DFT results

Al (aluminum) [Fm-3m], open step edge parallel to [11-2] between (111) terraces, unreconstructed, monatomic step, from vicinal (243), terrace width 8.5 Å
functional: PBEsol
remark: the same calculation in r2SCAN+rVV10 missed its lab check
energy to form one repeat length of step edge: 492 meV
ledge energy per unit length: 100.1 meV/Å

Ru [P63/mmc], step along [1-210] (that of faces tilted towards (10-10)) on the (10-11) surface, unreconstructed, terrace ending in a close pair of planes, one layer high, from the vicinal (20-21) surface with terraces 8.5 Å wide, second lowest-energy edge termination in PBEsol, whose least coordinated atom is Ru with 6 neighbours
functional: LDA on rescaled PBEsol geometries
remark: the same calculation in r2SCAN+rVV10 missed its lab check; depends on the convention for the terraces' area, here their perpendicular projection
energy to form one repeat length of step edge: 863 meV
ledge energy per unit length: 322.8 meV/Å